First-principles data

Q: What does transition-state theory on ωB97M-V//r2SCAN+rVV10 give for AsH3 adsorbed on a-SiO2 slab with 4.1 surface OH per nm² (1.45 nm² cell, gas at 10 Pa) (remark: not checked against measurements; one patch of a glass that a learned potential made; the slab has a lower form)?
A: The log10(θ) at adsorption-desorption equilibrium for the intact molecule, 250 °C, reactions ignored is -7.3.

Task: estimate the transition-state theory on r2SCAN+rVV10 result for H2 adsorbed on a-Al2O3 with 7.2 OH groups per nm² after chemisorption of Ru(PhEt)(Et-chd) at a surface O-H site to form O-Ru(PhEt)(Et-chd·H)* (1.11 nm² cell, gas at 10 Pa) (remark: not checked against measurements; one patch of a glass that a learned potential made; the slab has a lower form).
Answer: log10(θ) at adsorption-desorption equilibrium for the intact molecule, 250 °C, reactions ignored -7.4

Task: estimate the transition-state theory on r2SCAN+rVV10 result for HfCl4 adsorbed on a full inhibitor layer of isopropanol (bound by iPrOH → C3H7O* + ½ H2; 3.8 per nm²) on clean Ru(0001) (1.57 nm² cell, gas at 10 Pa) (remark: not checked against measurements; it binds more strongly between the inhibitors; rates may be too high at low temperature; with estimated vibrations).
Answer: log10(θ) at adsorption-desorption equilibrium for the intact molecule, 250 °C, reactions ignored -9.2

Task: estimate the transition-state theory on optB88-vdW//r2SCAN+rVV10 result for HfCl4 adsorbed on a full inhibitor layer of trichloro(propyl)silane (bound by Si(nPr)Cl3 + H* → SiC3H7Cl2* + HCl; 2.6 per nm²), less one molecule per cell, on amorphous Si3N4 with 4.3 NH2 and 4.3 NH per nm² (1.16 nm² cell, gas at 10 Pa) (remark: not checked against measurements; one patch of a glass that a learned potential made; the slab has a lower form; with estimated vibrations).
Answer: log10(θ) at adsorption-desorption equilibrium for the intact molecule, 250 °C, reactions ignored -8.4

Task: estimate the transition-state theory on rev-vdW-DF2//r2SCAN+rVV10 result for H2 adsorbed on a full inhibitor layer of bis(dimethylamino)dimethylsilane (bound by SiMe2(NMe2)2 → SiC4H12N* + C2H6N*; 1.3 per nm²) on bare W(110) (1.48 nm² cell, gas at 10 Pa) (remark: r2SCAN+rVV10 missed its lab check on layers' densities and losses).
Answer: log10(θ) at adsorption-desorption equilibrium for the intact molecule, 250 °C, reactions ignored -6.8

Q: What does transition-state theory on optB88-vdW//r2SCAN+rVV10 give for HfCl4 adsorbed on clean Mo(110) (1.12 nm² cell, gas at 10 Pa) (remark: not checked against measurements)?
A: The log10(θ) at adsorption-desorption equilibrium for the intact molecule, 250 °C, reactions ignored is 0.0.

Q: What does transition-state theory on HSE06-D3(BJ)//r2SCAN+rVV10 give for (tert-butyl)phosphine adsorbed on Si(100) (2×1) reconstructed surface with every dimer atom capped by one Cl (1.18 nm² cell, gas at 10 Pa) (remark: not checked against measurements)?
A: The log10(θ) at adsorption-desorption equilibrium for the intact molecule, 250 °C, reactions ignored is -9.5.

Q: What does transition-state theory on r2SCAN+rVV10 give for HfCl4 adsorbed on a full inhibitor layer of butanal (bound by butanal → C4H7O* + ½ H2; 5.6 per nm²) on bare TiN(100) slab (1.78 nm² cell, gas at 10 Pa) (remark: not checked against measurements; with estimated vibrations)?
A: The log10(θ) at adsorption-desorption equilibrium for the intact molecule, 250 °C, reactions ignored is -9.6.

Q: What does transition-state theory on rev-vdW-DF2//r2SCAN+rVV10 give for tetrakis(dimethylamido)hafnium adsorbed on a full inhibitor layer of butylphosphonic acid (bound by BuPO3H2 → PC4H10O3* + ½ H2; 5.4 per nm²) on clean Cu(111) (1.48 nm² cell, gas at 10 Pa) (remark: not checked against measurements; with estimated vibrations)?
A: The log10(θ) at adsorption-desorption equilibrium for the intact molecule, 250 °C, reactions ignored is -11.4.